First-principles data

a-InGaZnO4 model prepared by cooling at 3 K/ps, O atom (bonded to 2 Ga and 2 Zn; 3.98 Å from the defect) at interstitial H (charge -1; as a hydroxyl; nearest metals Ga at 2.3 Å, Ga at 2.5 Å, In at 2.7 Å, In at 2.9 Å and Ga at 2.9 Å) / r2SCAN (remark: such values missed their lab check; a learned potential made the glass; it may ionize in a larger cell; metals trap two of the electrons, and in HSE06 such forms are almost never as stable as charge +1; includes a lasting rearrangement of the glass) / quadrupole coupling C_Q of ¹⁷O: 3.41 MHz / field-gradient asymmetry η: 0.24